Calculated properties

When GaAl3Sr4Si4H4 (P3m1) is calculated with DFT-LDA (remark: doubtful: the gap is so narrow that the bands may be inverted), the conduction-band effective mass is 0.25 m_e. When sodium replacing magnesium in OsMg2H6 (Fm-3m) (1 in every 8 substituted) is calculated with hybrid DFT (HSE06), the calculated largest spacing between adjacent energy levels near the Fermi level is 3.972 eV, the calculated E_LUMO − E_HOMO is 0.000 eV, the total spin moment m_s of the cell is 1 Bohr magnetons and the maximum local spin moment is 0.256 Bohr magnetons.